Computed values

gas-phase reaction Sc(N(CH3)2)3 → ScH(N(CH3)2)2 + CH3NCH2; optB88-vdW//PBE0-D3(BJ) (remark: not checked against measurements); molar enthalpy of reaction at 298 K 186.4 kJ mol⁻¹